First-principles data

The (110) surface of Cs2ZrW3O12 in C2 was studied in r2SCAN+rVV10, where its surface energy equals 0.99 J/m2.